Calculated properties

Ba2SrScO6 (Fm-3m), under 8 GPa pressure by DFT (r2SCAN) -> lattice constant a 8.529 Å, density 5.388 g/cm³, mean distance to the nearest neighbour 2.235 Å, shortest distance from Sc to its first shell of neighbours 2.008 Å, longest distance from Sc to its first shell of neighbours 2.008 Å, change in volume -8.598 %
YAgAl (P63/mmc) by BEEF-vdW -> formation energy -0.37 eV/atom
Ba2MgSe2F2 (P-4m2) by SevenNet-0+D3(BJ) (machine-learned potential) (remark: without LO-TO splitting) -> highest zone-center phonon frequency 310 cm-1
IrRh3Al12 (Imm2), [100], [001] shear strain component = +3.6% by DFT (r2SCAN) -> density of states within about 0.4 eV of the Fermi level 0.187 states/eV per atom, energy relative to the unstrained cell 3.249 meV/atom, shear stress 1.849 GPa